Computed values

Sc₂InB₂N₅ (space group Immm, #71); DFT-r2SCAN; atomic volume: 10.0 Å^3/atom